DFT results

[DFT-PBEsol] CaHg2Zn2S5 in R3m: calculated smallest direct gap = 0.696 eV
[SOGGA] tetragonal In2CO in I-42d: formation energy = -0.14 eV/atom
[HISS] Mo5W in P4/mmm: calculated band gap = 0.00 eV
[DFT-PBEsol] HfScZn2 in Fm-3m, on the lattice of HfTiZn2: lowest optical phonon at the zone centre (negative if imaginary) = 163.1 cm⁻¹, electron-phonon coupling constant λ = 0.339, electrons' mean free path at 300 K = 3.605 nm
[DFT-PBEsol] SiC in Imm2, +1.5% biaxial strain in the (001) plane: energy relative to the unstrained cell = 7.585 meV/atom, mean in-plane stress, positive in tension = 7.104 GPa
[DFT-PBEsol] monoclinic Mg2Bi2O7 in C2/m: lowest optical phonon at the zone centre (negative if imaginary) = -122.9 cm⁻¹
[DFT-r2SCAN] Sc2Cd in P63/mmc: volume = 22.7 Å³/atom
[DFT-r2SCAN] Mg3ZnSn2O8 in R-3m: lowest optical phonon at the zone centre (negative if imaginary) = 147.4 cm⁻¹, mean electronic relative permittivity = 3.797, long-wavelength refractive index (mean over directions) = 1.948
[DFT (LDA)] rhombohedral Co3PtSi4 in R3, lattice fixed to that of Co3NiSi4: calculated band gap = 0.00 eV
[HSE06+D3] rhombohedral CaMgBiBr in R-3m, lattice fixed to that of CaMgBiI: lowest optical phonon at the zone centre (negative if imaginary) = 32.90 cm⁻¹
[DFT-r2SCAN] hexagonal Ti6AgSn in P-6m2: lattice constant a = 5.809 Å, lattice constant c = 4.775 Å, density = 6.114 g/cm³, mean distance to the nearest neighbour = 2.884 Å
[DFT-PBEsol] rhombohedral BaSrRhGe in R3m: phonon-limited resistivity at 300 K = 97.3 μΩ cm
[N12] rhombohedral gallium nitride in R3m: mean electronic relative permittivity = 5.640, long-wavelength refractive index (mean over directions) = 2.375, birefringence (extraordinary less ordinary index) = 0.018; vs experimental value: GaN (P63mc): electronic permittivity 5.35, refractive index 2.33
[PBEsol+DMFT] cubic Ta3Ru in Pm-3n: largest lasting moment of a d shell in the paramagnet = 0.043 μB, largest instantaneous moment of a d shell = 1.549 μB, mass enhancement of the quasiparticles = 1.029
[PBEsol+D3] trigonal AlBN2 in P3m1, at p = 6 GPa: calculated smallest direct gap = 5.374 eV
[PET-OMAD-S (machine-learned potential)] orthorhombic ZrNb3C2N2 in Pmmm: formation energy = -1.09 eV/atom